Computed values

Q: What does DFT (LDA) give for a neutral Cr vacancy in CrGe2F6 in P-1 (36-atom cell, from the pure elements) (remark: doubtful: it includes the strain energy of another functional's geometry)?
A: The formation energy E$_f$ is -0.95 eV.